DFT results

Al2Se3Te2Zn2 (space group P-3m1, no. 164) | vdW-DF3-opt2 | E_form: -0.5 eV atom⁻¹
AlAuLaZn2 (space group Imm2, no. 44) | HSE | theoretical electronic band gap: 0.0 eV
Br5ClInLi2Rb (space group P1, no. 1), under 2 GPa pressure | r²SCAN | longest Rb–neighbour distance in the first coordination sphere: 3.340 Å | relative volume variation: -10.64 %
AuGeSc (space group F-43m, no. 216), -1.6% [111] uniaxial strain | r2SCANh | theoretical electronic band gap: 0.6 eV
IrIn6 (space group P4/mmm), -3% biaxial strain in the (001) plane | r2SCAN+D3(BJ) (remark: doubtful) | E_strain: 10.85 meV atom⁻¹
HgSiSr (space group P6_3/mmc, no. 194) | GGA-PBEsol | volume per atom: 25 Å3/atom
PdRhTi4 (space group P4/mmm, no. 123) | MACE-MPA-0 (machine-learned potential) | minimum optical phonon frequency ω_min at the Γ point (imaginary modes negative): 97.17 cm^-1
Ca4Se5Sr2Te (space group C2/m, no. 12) | r²SCAN | theoretical electronic band gap: 2.3 eV
ZrTiZn (space group I4mm) | HSE (remark: without LO-TO splitting) | highest phonon wavenumber at q = 0 (without LO–TO splitting): 261 cm^-1
In5NP4 (space group I-4, no. 82) | HSE | theoretical lowest direct band-gap energy E_dir: 0.932 eV
TiAgInSn (space group Pmmm) | GGA-PBEsol | volume per atom: 19 Å3/atom
1T-hafnium disulphide | r2SCAN+D3(BJ) | cell parameter a: 3.630 Å | unit-cell parameter c: 5.877 Å | crystal density: 6.007 g/cm^3 | nearest-neighbor distance averaged over all atoms: 2.540 Å | mean nearest-neighbour (NN) distance of sulfur for a coordination number of 3: 2.540 Å; vs expt.: a = 3.64, c = 5.84 Å (hexagonal), density 6.03 g/cm³ (hexagonal, theoretical density)